We ran HSE06 on a neutral As vacancy (site 4 of 4) in Al2PAs (R3m) (48-atom cell, from the pure elements) (remark: doubtful: it includes the strain energy of another functional's geometry) and found that its defect formation energy is 4.57 eV.
We ran HSE06 on a neutral Sb vacancy (site 2 of 3) in Cu11Sb3 (Pm) (28-atom cell, Cu-rich) (remark: doubtful: it includes the strain energy of another functional's geometry) and found that its defect formation energy is 1.55 eV.
When a neutral C-site vacancy (next to 6 Nb) in ordered Ta0.25Nb0.75C (Pm-3m) (32-atom supercell, elemental reference states) is calculated with SevenNet-0 (machine-learned potential), the defect formation energy is 0.11 eV.
When a neutral Se-site vacancy in Sc5Se4 (I4/m) (supercell of 27 atoms, under scandium-rich conditions) is calculated with r²SCAN, the defect formation energy is 1.35 eV.